Task: estimate the r2SCAN meta-GGA result for wurtzstannite Cu$_{2}$HgGeS$_{4}$ (120) (terminated by Ge over CuS, from the bulk band edges).
Answer: EA 4.88 eV

Task: estimate the r²SCAN+rVV10 result for rhombohedral CsNdTe$_{2}$ (10$\bar{1}$4) (R$\bar{3}$m, No. 166) (terminated by Te over CsNd, from the bulk band edges) (remark: 4f levels left out).
Answer: EA 3.03 eV

Q: What does HSE06 hybrid DFT give for rhombohedral SrCaSe$_{2}$ (10$\bar{1}$7) (R$\bar{3}$m, No. 166) (terminated by a half layer of Ca over Se, from the bulk band edges)?
A: The EA is 1.93 eV.

Task: estimate the r2SCAN meta-GGA result for the (100) surface of HgZn3S4 (Pmn21) (ending in HgZnS2 over S, from the bulk band edges).
Answer: EA 4.28 eV